crystal & space group & case & method & result & experiment \\
\hline
K₂FeCuC₆N₆ & #2 & - & PBEsol & cell parameter a 6.758 Å; b 6.954 Å; length of lattice vector c 7.011 Å & - \\
ZrPdIn5 & P4/mmm & - & r²SCAN & cell parameter a 4.642 Å; length of lattice vector c 7.201 Å & - \\
Y₃Au₄Si₄ & #71 & - & r²SCAN & cell parameter a 4.130 Å; b 4.209 Å; length of lattice vector c 24.88 Å & - \\
RuNi & #156 & - & r²SCAN & cell parameter a 2.637 Å; length of lattice vector c 16.19 Å & - \\
β-TaNO & #14 & Zn substituting for Ta, 1 in 8 & HSE06 & cell parameter a 5.068 Å; b 4.968 Å; length of lattice vector c 5.299 Å; average distance from the dopant site to its 7 nearest neighbors 2.163 Å; relative change in volume per atom 3.069 % & - \\
PtCuZn3Sn2 & P63/mmc & - & r²SCAN & cell parameter a 4.297 Å; length of lattice vector c 15.38 Å & - \\
Nb3Al2C & P4132 & Zn substituting for Al, 12.5% Zn & r²SCAN & cell parameter a 7.089 Å; average distance from the dopant site to its 12 nearest neighbors 2.873 Å; relative change in volume per atom -0.254 % & - \\
HgZn7Se8 & Pm & - & r²SCAN & cell parameter a 7.022 Å; b 4.043 Å; length of lattice vector c 13.45 Å & - \\
Co₃PdNi & #63 & - & PBEsol & cell parameter a 2.535 Å; b 22.32 Å; length of lattice vector c 4.029 Å; mass density 9.959 g/cm3; mean nearest-neighbor separation 2.451 Å; avg. distance from Ni to its 10 NNs 2.496 Å & - \\
LaAuSb & #194 & Bi substituting for Sb, 1 in 12 & r²SCAN & cell parameter a 4.695 Å; length of lattice vector c 17.14 Å; average distance from the dopant site to its 3 nearest neighbors 2.935 Å; relative change in volume per atom 0.441 % & - \\
WC-type ZrTe & - & Cd substituting for Zr, 1 in 18 & r²SCAN & cell parameter a 3.815 Å; length of lattice vector c 3.890 Å; average distance from the dopant site to its 6 nearest neighbors 3.004 Å; relative change in volume per atom 1.065 % & - \\
TlHgInCl₆ & #149 & - & r²SCAN & cell parameter a 6.788 Å; length of lattice vector c 6.945 Å & - \\
ordered Mg₀.₅Zn₀.₅Ga₂O₄ & #160 & - & r²SCAN & cell parameter a 5.878 Å; length of lattice vector c 14.34 Å & - \\
ZrPt₅As & #123 & - & r²SCAN & cell parameter a 4.026 Å; length of lattice vector c 7.187 Å & - \\
YAlSi & P-62m & - & r²SCAN & cell parameter a 7.006 Å; length of lattice vector c 4.126 Å; mass density 4.090 g/cm3; mean nearest-neighbor separation 2.692 Å; closest atom–atom distance 2.660 Å & - \\
ScFe₅ & #191 & - & PBEsol & cell parameter a 4.744 Å; length of lattice vector c 3.894 Å; mass density 7.095 g/cm3; mean nearest-neighbor separation 2.436 Å; avg. distance from Sc to its 18 NNs 2.959 Å & - \\
LaScNiS₃ & #11 & Se substituting for S (4-fold site), 1 in 12 & r²SCAN & cell parameter a 7.782 Å; b 3.789 Å; length of lattice vector c 8.369 Å; average distance from the dopant site to its 4 nearest neighbors 2.492 Å; relative change in volume per atom 0.843 % & - \\
YPd₃S₄ & #223 & - & r²SCAN & cell parameter a 6.672 Å & a = 6.635 Å (NaPt3O4 type, powder diffraction) \\
Sr₄SbTe₃ & #221 & Pb substituting for Sb, 1 in 4 & r²SCAN & cell parameter a 6.724 Å; average distance from the dopant site to its 6 nearest neighbors 3.537 Å; relative change in volume per atom 0.530 % & - \\
Hf₂Co₆B & #225 & - & r²SCAN & cell parameter a 7.485 Å; mass density 11.43 g/cm3; mean nearest-neighbor separation 2.105 Å; closest atom–atom distance 1.949 Å & - \\
IrAl3 & Pnma & Si substituting for Al (site 1 of 2), 1 in 24 & PBEsol & cell parameter a 7.027 Å; b 7.633 Å; length of lattice vector c 4.704 Å; average distance from the dopant site to its 3 nearest neighbors 2.504 Å; relative change in volume per atom -0.254 % & - \\
WMo₂S₅Te & #8 & - & r2SCAN+D3(BJ) & cell parameter a 13.02 Å; b 3.229 Å; length of lattice vector c 9.918 Å; mass density 6.325 g/cm3; mean nearest-neighbor separation 2.432 Å; β angle of the conventional unit cell 123.3 degrees & - \\
RhCo₃ & #194 & Ir substituting for Co, 1 in 18 & PBEsol & cell parameter a 5.102 Å; length of lattice vector c 4.071 Å; average distance from the dopant site to its 12 nearest neighbors 2.554 Å; relative change in volume per atom 1.264 % & - \\
NiN₂S₂ & #12 & - & r2SCAN+D3(BJ) & cell parameter a 5.743 Å; b 3.312 Å; β angle of the conventional unit cell 93.83 degrees & - \\
SrHf₂N₃ & #12 & Cl substituting for N (4-fold site), 1 in 15 & r²SCAN & cell parameter a 5.750 Å; b 11.17 Å; length of lattice vector c 3.608 Å; average distance from the dopant site to its 4 nearest neighbors 2.567 Å; relative change in volume per atom 2.855 % & - \\
CoPt₃ & #221 & Ni substituting for Co, 1 in 8 & PBEsol & cell parameter a 3.829 Å; average distance from the dopant site to its 12 nearest neighbors 2.712 Å; relative change in volume per atom -0.114 % & - \\
KMo₂O₂Cl₇ & #15 & S substituting for Cl (site 4 of 4), 1 in 14 & HSE06 & cell parameter a 11.28 Å; b 11.90 Å; length of lattice vector c 10.82 Å; d_avg (doped site to nearest atom) 2.101 Å; relative change in volume per atom 0.673 % & - \\
SrAg₂InGa & #44 & - & r²SCAN & cell parameter a 4.501 Å; b 4.590 Å; length of lattice vector c 11.43 Å & - \\
Pt₂NiZn & #123 & Au substituting for Ni, 1 in 8 & PBEsol & cell parameter a 3.900 Å; length of lattice vector c 3.574 Å; average distance from the dopant site to its 12 nearest neighbors 2.739 Å; relative change in volume per atom 1.888 % & - \\
stannite Cu₂CdSnTe₄ & - & Mn substituting for Cu, 6.25% Mn & r²SCAN & cell parameter a 6.273 Å; length of lattice vector c 12.42 Å; average distance from the dopant site to its 4 nearest neighbors 2.727 Å; relative change in volume per atom 1.021 % & - \\
Ti₅Pd₃ & #123 & - & r²SCAN & cell parameter a 2.922 Å; length of lattice vector c 14.83 Å; mass density 7.324 g/cm3; mean nearest-neighbor separation 2.757 Å; closest atom–atom distance 2.731 Å & - \\
HfTeSe4 & P2/m & - & r2SCAN+D3(BJ) & cell parameter a 6.160 Å; b 3.837 Å; length of lattice vector c 6.787 Å; mass density 6.438 g/cm3; mean nearest-neighbor separation 2.698 Å; β angle of the conventional unit cell 90.67 degrees & - \\